According to GGA-PBEsol, orthorhombic Mn₅Pt in #65 (strained +3.38% in shear between [001] and [100]) has a density of electronic states g(E) within roughly 0.4 eV on either side of the Fermi level of 1.013 states/eV per atom, an energy relative to the unstrained structure of 9.373 meV atom⁻¹ and a shearing stress of 7.593 GPa.
At the MS2 level, rhombohedral KNaLiCu₃P₂ in #160 shows an average electron effective mass of 0.15 m₀.
According to r²SCAN, orthorhombic Hf₃Fe in #63 ((001) biaxial strain, ε = +2%) has a largest Hf–ligand distance in the first coordination shell of 2.636 Å and a strain component in the direction normal to (001) of -2.165 %.
At the HSE06 level, trigonal AlAgMo₂O₈ in #164 shows an average electron effective mass of 1.79 m₀.
According to LDA, orthorhombic Au₂CdGeTe₄ in #42 has a calculated band gap E_g of 0.00 eV.
According to LAK, orthorhombic Sc₃FeO₆ in #36 (remark: not the ground state) has a net spin moment of 0.50 Bohr magnetons per atom.
At the GGA-PBEsol level, Mg3ZnV2O8 in R-3m (-2.4% uniaxial strain along [0001]) shows a maximum local spin moment of 0.959 μ_B, an energy relative to the unstrained structure of 4.026 meV atom⁻¹ and a uniaxial stress (+ tensile, − compressive) of -5.042 GPa.
At the HSE06 level, rhombohedral potassium lead tribromide (KPbBr₃) in #167 shows a calculated E_g (direct) of 3.020 eV.
According to MACE-MPA-0 (machine-learned potential), cubic SrPtPb in #198 has a formation energy of -0.60 eV per atom.
According to HISS, orthorhombic Zr₂Ag₂In₃Sn in #69 has a calculated band gap E_g of 0.00 eV.
According to rev-vdW-DF2, IrTe6Br3 in R-3c (+1.5% uniaxial strain along [0001], other dimensions held) has a hole eff. mass (directional harmonic avg.) of 0.622 m₀, an energy relative to the unstrained structure of 1.191 meV atom⁻¹ and a uniaxial stress (+ tensile, − compressive) of 0.871 GPa.
At the MACE-MPA-0+D3(BJ) (machine-learned potential) level, naphthalene (C₁₀H₈) (P = 0.5 GPa) (remark: doubtful: it relaxed to a cell whose proportions differ from the given one's by over 8%; without LO-TO splitting) shows a highest-frequency Γ mode without LO–TO splitting of 3167 cm-1.